DFT results

When ordered Zr<sub>0.5</sub>Ti<sub>0.5</sub>SSe [No. 156] (-3% biaxial strain in the (0001) plane) is calculated with PBE+D3(BJ)-ATM, the strain-induced change in total energy is 16.14 meV atom⁻¹ and the average in-plane stress (σ<sub>xx</sub> + σ<sub>yy</sub>)/2 (tensile > 0) is -4.420 GPa. We ran GGA-PBE on Ba<sub>4</sub>GaTaO<sub>8</sub> [No. 12] (+3.6% uniaxial strain along [100]) and found that its strain-induced change in total energy is 6.629 meV atom⁻¹ and its uniaxial tensile stress (negative in compression) is 3.538 GPa. We ran MACE-MPA-0 (machine-learned potential) on ordered InGa<sub>0.5</sub>Al<sub>0.5</sub>O<sub>3</sub> [No. 187] (+1% biaxial strain in the (0001) plane) and found that its strain-induced change in total energy is 2.047 meV atom⁻¹ and its average in-plane stress (σ<sub>xx</sub> + σ<sub>yy</sub>)/2 (tensile > 0) is 2.770 GPa. When FeCoGeSi [No. 4] (+1.5% biaxial strain in the (001) plane, other dimensions held) is calculated with PET-OMat-S (machine-learned potential), the strain-induced change in total energy is 6.315 meV atom⁻¹ and the average in-plane stress (σ<sub>xx</sub> + σ<sub>yy</sub>)/2 (tensile > 0) is 5.508 GPa. We ran GGA-PBE on SiO2 [C2] (+0.75% biaxial strain in the (001) plane) and found that its strain-induced change in total energy is 0.582 meV atom⁻¹ and its average in-plane stress (σ<sub>xx</sub> + σ<sub>yy</sub>)/2 (tensile > 0) is 0.902 GPa. When α-PbO2-type SnO2 [Pbcn] (+2% biaxial strain in the (010) plane) is calculated with PET-MAD-S 1.6 (machine-learned potential), the strain-induced change in total energy is 9.239 meV atom⁻¹ and the average in-plane stress (σ<sub>xx</sub> + σ<sub>yy</sub>)/2 (tensile > 0) is 6.276 GPa. When Ga6Al2NP7 [Pm] (+0.8% biaxial strain in the (100) plane) is calculated with GFN1-xTB (tight binding), the strain-induced change in total energy is 1.165 meV atom⁻¹ and the average in-plane stress (σ<sub>xx</sub> + σ<sub>yy</sub>)/2 (tensile > 0) is 1.094 GPa. We ran PET-MAD-S 1.6 (machine-learned potential) on Na2CoAlO4 [C2/m] (-2.4% uniaxial strain along [001], other dimensions held) and found that its strain-induced change in total energy is 5.570 meV atom⁻¹ and its uniaxial tensile stress (negative in compression) is -8.169 GPa. When FeSi-type cobalt monosilicide (+3.6% biaxial strain in the (001) plane, other dimensions held) is calculated with GFN1-xTB (tight binding), the strain-induced change in total energy is 36.17 meV atom⁻¹ and the average in-plane stress (σ<sub>xx</sub> + σ<sub>yy</sub>)/2 (tensile > 0) is 12.49 GPa. When ordered In<sub>0.75</sub>Ga<sub>0.25</sub>Se<sub>0.75</sub>S<sub>0.25</sub> [No. 156] (+3% biaxial strain in the (0001) plane) is calculated with PET-OMat-S+D3(BJ) (machine-learned potential), the strain-induced change in total energy is 12.53 meV atom⁻¹ and the average in-plane stress (σ<sub>xx</sub> + σ<sub>yy</sub>)/2 (tensile > 0) is 2.249 GPa. We ran PET-OMat-S+D3(BJ) (machine-learned potential) on rutile germanium dioxide (+6.75% shear strain between [100] and [001]) and found that its strain-induced change in total energy is 18.70 meV atom⁻¹ and its τ is 9.106 GPa. We ran SevenNet-l3i5 (machine-learned potential) on Ge<sub>3</sub>C [No. 10] (-1.2% biaxial strain in the (001) plane) (remark: doubtful: it relaxed to a cell whose proportions differ from the given one's by over 8%) and found that its strain-induced change in total energy is 0.509 meV atom⁻¹ and its average in-plane stress (σ<sub>xx</sub> + σ<sub>yy</sub>)/2 (tensile > 0) is -0.389 GPa. We ran rigid-ion Morse (force field) on SnGe<sub>2</sub>O<sub>6</sub> [No. 15] (-0.5% biaxial strain in the (001) plane) and found that its strain-induced change in total energy is 0.430 meV atom⁻¹ and its average in-plane stress (σ<sub>xx</sub> + σ<sub>yy</sub>)/2 (tensile > 0) is -0.997 GPa. When calcite-type scandium borate (+1.2% biaxial strain in the (0001) plane) is calculated with GGA-PBE, the strain-induced change in total energy is 2.918 meV atom⁻¹ and the average in-plane stress (σ<sub>xx</sub> + σ<sub>yy</sub>)/2 (tensile > 0) is 4.013 GPa. We ran rigid-ion Morse (force field) on ilmenite-type zinc metatitanate (+1.2% biaxial strain in the (11-20) plane) and found that its strain-induced change in total energy is 2.785 meV atom⁻¹ and its average in-plane stress (σ<sub>xx</sub> + σ<sub>yy</sub>)/2 (tensile > 0) is 3.489 GPa. We ran PET-OMAD-S (machine-learned potential) on W<sub>2</sub>Si<sub>3</sub>C<sub>5</sub> [No. 119] (-3% biaxial strain in the (001) plane, other dimensions held) and found that its strain-induced change in total energy is 32.41 meV atom⁻¹ and its average in-plane stress (σ<sub>xx</sub> + σ<sub>yy</sub>)/2 (tensile > 0) is -16.34 GPa. We ran SevenNet-l3i5+D3(BJ) (machine-learned potential) on ordered ZnSn<sub>0.25</sub>Ge<sub>0.25</sub>Si<sub>0.5</sub>N<sub>2</sub> [No. 1] (-3% uniaxial strain along [100], other dimensions held) and found that its strain-induced change in total energy is 10.98 meV atom⁻¹ and its uniaxial tensile stress (negative in compression) is -10.36 GPa. When ordered Sn<sub>0.5</sub>Si<sub>1.5</sub>GeC [No. 8] (+0.5% biaxial strain in the (001) plane) is calculated with GFN1-xTB (tight binding), the strain-induced change in total energy is 0.460 meV atom⁻¹ and the average in-plane stress (σ<sub>xx</sub> + σ<sub>yy</sub>)/2 (tensile > 0) is 0.890 GPa. We ran SevenNet-l3i5 (machine-learned potential) on Pt<sub>3</sub>Pd<sub>5</sub>Si<sub>8</sub> [No. 6] (+3.6% shear strain between [001] and [010]) and found that its strain-induced change in total energy is 2.102 meV atom⁻¹ and its τ is 1.223 GPa. We ran GGA-PBEsol on NbVO<sub>5</sub> [No. 8] (-1.5% biaxial strain in the (001) plane) and found that its strain-induced change in total energy is 6.015 meV atom⁻¹ and its average in-plane stress (σ<sub>xx</sub> + σ<sub>yy</sub>)/2 (tensile > 0) is -4.854 GPa. We ran vdW-DF2 on Se (selenium) [No. 152] (+1% biaxial strain in the (0001) plane) and found that its strain-induced change in total energy is 0.430 meV atom⁻¹ and its average in-plane stress (σ<sub>xx</sub> + σ<sub>yy</sub>)/2 (tensile > 0) is 0.222 GPa. We ran vdW-DF2 on VAsO<sub>5</sub> (vanadyl arsenate) [No. 2] (+3% biaxial strain in the (001) plane, other dimensions held) and found that its strain-induced change in total energy is 9.839 meV atom⁻¹ and its average in-plane stress (σ<sub>xx</sub> + σ<sub>yy</sub>)/2 (tensile > 0) is 3.385 GPa. When filled skutterudite LaFe<sub>4</sub>P<sub>12</sub> (+0.5% biaxial strain in the (001) plane) is calculated with GGA-PBEsol, the strain-induced change in total energy is 0.785 meV atom⁻¹ and the average in-plane stress (σ<sub>xx</sub> + σ<sub>yy</sub>)/2 (tensile > 0) is 1.941 GPa. When CuInSSe [Pmm2] (-1.5% uniaxial strain along [100]) is calculated with MACE-MPA-0 (machine-learned potential), the strain-induced change in total energy is 1.027 meV atom⁻¹ and the uniaxial tensile stress (negative in compression) is -0.935 GPa.